DFT results

compound, system, theory, remark, result
aminated monoclinic HfO2(001) surface with 3.8 NH2 and 3.8 OH groups per nm² (all in bridging sites), "reaction MoOCl4 → MoOCl3* + Cl*, supercell area 1.06 nm², p_gas = 10 Pa", transition-state theory on r2SCAN+rVV10, "this method missed its lab check on sticking probabilities; the product can fall back, so it assumes a further step that takes 1 s; the saddle may be that of another motion; the slab has a lower form", "log10 of the net turnover frequency in s⁻¹ at 150 °C, neglecting competing reactions 4.1; log10 of the net turnover frequency in s⁻¹ at 250 °C, neglecting competing reactions 1.6; log10 of the net turnover frequency in s⁻¹ at 350 °C, neglecting competing reactions -0.9; log10 of the net turnover frequency in s⁻¹ at 450 °C, neglecting competing reactions -2.7"
amorphous SiO2 with 4.1 OH/nm², "reaction C10H23Si* + H2 → C10H24Si + H* at a full inhibitor layer of (dimethylamino)dimethyl(octyl)silane (bound by SiMe2(nOct)(NMe2) + H* → SiC10H23* + C2H7N; 2.8 per nm²), supercell area 1.45 nm², p_gas = 10 Pa", transition-state theory on ωB97M-V//r2SCAN+rVV10, r2SCAN+rVV10 missed its lab check on layers' densities and losses; crowded by its periodic images; one patch of a glass that a learned potential made; the reference surface relaxed to a lower form; the slab has a lower form, "log10 of the net turnover frequency in s⁻¹ at 150 °C, neglecting competing reactions -27.9; log10 of the net turnover frequency in s⁻¹ at 250 °C, neglecting competing reactions -22.1; log10 of the net turnover frequency in s⁻¹ at 350 °C, neglecting competing reactions -18.2; log10 of the net turnover frequency in s⁻¹ at 450 °C, neglecting competing reactions -15.3"
"wurtzite-structure (B4) CoO(0001) with 5.7 bridging OH per nm², standing in for the native oxide of cobalt", "reaction O-H* + Ru(tmm)(CO)3 → O-Ru(CO)3(tmm·H)* (Ru(tmm)(CO)3 = tricarbonyl(trimethylenemethane)ruthenium) at a full inhibitor layer of (dimethylamino)trimethylsilane (bound by SiMe3(NMe2) + H* → SiC3H9* + C2H7N; 2.8 per nm²), less one molecule per cell,, supercell area 1.40 nm², p_gas = 10 Pa", transition-state theory on HSE06-D3(BJ)//r2SCAN+rVV10, not checked against measurements; with estimated vibrations, log10(k/s⁻¹) from the adsorbed state at 250 °C -2.6
clean tungsten (110) surface, "dichlorobis(cyclopentadienyl)hafnium adsorbed on a full inhibitor layer of butanethiol (bound by BuSH → C4H9S* + ½ H2; 6.1 per nm²), less one molecule per cell,, cell footprint 1.48 nm²", transition-state theory on r2SCAN+rVV10, not checked against measurements; the reference layer relaxed to a lower form; with estimated vibrations, "Arrhenius E_a for molecular desorption at 250 °C 0.52 eV; log10 A (s⁻¹), molecular desorption, 250 °C 17.6; log10 of the molecular desorption rate constant in s⁻¹ at 150 °C 11.5; log10 of the molecular desorption rate constant in s⁻¹ at 250 °C 12.7"
bare Cu(111), "reaction [C4H10O3Si]H* + Ru(EtCp)2 → [C4H10O3Si]Ru(EtCp)* + EtCpH (Ru(EtCp)2 = bis(ethylcyclopentadienyl)ruthenium) at a full inhibitor layer of butyltrihydroxysilane (bound by Si(nBu)(OH)3 → SiC4H11O3* + ½ H2; 5.4 per nm²), less one molecule per cell,, 1.48 nm² cell, gas at 10 Pa", transition-state theory on r2SCAN+rVV10, "not checked against measurements; from a constrained structure, not a true saddle; the final products' energy is unknown; the reference layer relaxed to a lower form; with estimated vibrations", "log10 of the net turnover frequency in s⁻¹ at 150 °C, neglecting competing reactions -49.0; log10 of the net turnover frequency in s⁻¹ at 250 °C, neglecting competing reactions -39.8; log10 of the net turnover frequency in s⁻¹ at 350 °C, neglecting competing reactions -33.4"
amorphous Si3N4 with 4.3 NH2 and 4.3 NH per 100 Å² of surface, "HfCl4 adsorbed on a full inhibitor layer of (3-aminopropyl)triethoxysilane (bound by APTES → SiC9H22NO3* + H*; 1.7 per nm²), less one molecule per cell,, cell footprint 1.16 nm²", r2SCAN+rVV10, one patch of a glass that a learned potential made; the slab has a lower form, "nearest-neighbour distance from the molecule's Hf to surface N 2.43 Å; shortest Hf–N distance between the molecule and an inhibitor (Hf in the molecule, N in the inhibitor) 2.43 Å; Hf height of the precursor above the pristine layer's top heavy atom -5.0 Å; total Bader charge of the adsorbed molecule -0.22 e"
amorphous Al2O3 with 7.2 OH per nm², "bis(acetylacetonato)dioxomolybdenum adsorbed on a full inhibitor layer of bis(dimethylamino)dimethylsilane (bound by SiMe2(NMe2)2 + H* → SiC4H12N* + C2H7N; 1.8 per nm²), 1.11 nm² cell", transition-state theory on HSE06-D3(BJ)//r2SCAN+rVV10, not checked against measurements; crowded by its periodic images; one patch of a glass that a learned potential made; the slab has a lower form; with estimated vibrations, Arrhenius E_a for molecular desorption at 250 °C 0.78 eV; log10 of the molecular desorption rate constant in s⁻¹ at 150 °C 9.3; log10 of the molecular desorption rate constant in s⁻¹ at 250 °C 11.1; log10 of the molecular desorption rate constant in s⁻¹ at 350 °C 12.3
bare TiN(100) surface, "reaction [C6H6N]* + Si2Cl6 → Cl* + [C6H6N]Si(SiCl3)Cl2 at a full inhibitor layer of aniline (bound by aniline → C6H6N* + ½ H2; 4.5 per nm²), supercell area 1.78 nm², p_gas = 10 Pa", transition-state theory on optB88-vdW//r2SCAN+rVV10, not checked against measurements; a higher saddle may lie on the way; its electronic state is in doubt; other bonds change too; with estimated vibrations, log10 of the rate constant of the reverse reaction in s⁻¹ at 400 °C -9.2
amorphous Ta2O5 with 4.7 OH/nm², "reaction O-H* + Ru(cymene)(chd) → O-Ru(chd)(cymene·H)* (Ru(cymene)(chd) = (1,3-cyclohexadiene)(p-cymene)ruthenium), supercell area 1.27 nm², p_gas = 10 Pa", transition-state theory on rev-vdW-DF2//r2SCAN+rVV10, this method missed its lab check on sticking probabilities; a lower path may exist; one patch of a glass that a learned potential made; the slab has a lower form; with estimated vibrations, log10(k/s⁻¹) from the adsorbed state at 250 °C -1.7
bare Rh(111), "reaction C4H9S* → C4H9* + S* at a full inhibitor layer of butanethiol (bound by BuSH → C4H9S* + ½ H2; 7.0 per nm²), 0.99 nm² cell", optB88-vdW//r2SCAN+rVV10, r2SCAN+rVV10 missed its lab check on layers' densities and losses; a lower path may exist; its electronic state is in doubt; r2SCAN+rVV10's magnetism here may be an artefact, reaction barrier 1.45 eV
"H/Co(0001) (θ = 1 ML, fcc hollows)", "MoF6 adsorbed, supercell area 0.84 nm², p_gas = 10 Pa", transition-state theory on optB88-vdW//r2SCAN+rVV10, not checked against measurements; another reaction may be faster; crowded by its periodic images; the adsorbed molecule is an ion, "log10(θ) at adsorption-desorption equilibrium for the intact molecule, 250 °C, reactions ignored -4.9"
bare Ru(0001), "reaction AlH3(NMe3) → AlH2(NMe3)* + H* (AlH3(NMe3) = trihydrido(trimethylamine)aluminium) at a full inhibitor layer of (dimethylamino)trimethylsilane (bound by SiMe3(NMe2) → SiC5H14N* + ½ H2; 1.9 per nm²), less one molecule per cell,, 1.57 nm² cell", optB88-vdW//r2SCAN+rVV10, not checked against measurements, ΔE_rxn (separated reactants → adsorbed products) -3.46 eV
dimerized Si(100)-(2×1) slab bearing one OH per dimer along one side of the row and one H per dimer along the other, "reaction O-[C3H9Si]* + HfCl4 → O-HfCl3* + [C3H9Si]Cl at a full inhibitor layer of (dimethylamino)trimethylsilane (bound by SiMe3(NMe2) + H* → SiC3H9* + C2H7N; 3.4 per nm²), less one molecule per cell,, cell footprint 1.18 nm²", r2SCAN+rVV10, not checked against measurements, "energy of the transition state with respect to the separated reactants 1.15 eV; reaction barrier from the adsorbed state 2.14 eV; ΔE_rxn (separated reactants → adsorbed products) -0.93 eV; reaction energy to the fully separated products, referenced to the separated reactants -0.60 eV"
distorted bare cubic TaN(100) surface, "tetrakis(dimethylamido)hafnium adsorbed on a full inhibitor layer of bis(dimethylamino)dimethylsilane (bound by SiMe2(NMe2)2 → SiC4H12N* + C2H6N*; 1.3 per nm²), cell footprint 1.54 nm²", transition-state theory on r2SCAN+rVV10, not checked against measurements; its electronic state is in doubt; the ideal slab's distortion is peculiar to this cell; with estimated vibrations, "Arrhenius E_a for molecular desorption at 250 °C 0.76 eV; log10 A (s⁻¹), molecular desorption, 250 °C 19.1; log10 of the molecular desorption rate constant in s⁻¹ at 150 °C 10.0; log10 of the molecular desorption rate constant in s⁻¹ at 250 °C 11.8; log10 of the molecular desorption rate constant in s⁻¹ at 350 °C 12.9"
"hydroxylated monoclinic ZrO2(-111), with 4.5 bridging OH per nm², carrying the product of O-H* + Mo(NMe2)4 → O-Mo(NMe2)3* + HNMe2", "H2 adsorbed, supercell area 1.33 nm², p_gas = 10 Pa", transition-state theory on rev-vdW-DF2//r2SCAN+rVV10, not checked against measurements; a bond of the adsorbed molecule is much longer than in the gas; includes a rearrangement of the surface; the precursor's own reaction is doubtful, "log10(θ) at adsorption-desorption equilibrium for the intact molecule, 250 °C, reactions ignored -9.9"
OH-terminated 4H-SiC(0001) (one OH per surface Si atom), "reaction O-H* + HfCp(NMe2)3 → O-Hf(NMe2)3* + CpH (HfCp(NMe2)3 = (cyclopentadienyl)tris(dimethylamido)hafnium), cell footprint 0.98 nm²", HSE06-D3(BJ)//r2SCAN+rVV10, not checked against measurements; on the hexagonally stacked one of this polytype's two terraces; other bonds change too; the gaseous product is hardly bound there, ΔE_rxn (separated reactants → adsorbed products) -0.69 eV